Task: estimate the DFT (PBEsol) result for cubic ordered ZnSe₀.₂₅S₀.₇₅ (space group P4̄3m).
Answer: calculated band gap 1.79 eV

Q: What does HSEsol give for a two-dimensional (2D) nanosheet of Sb₂S₃ (antimony trisulfide)?
A: The calculated band gap is 1.90 eV.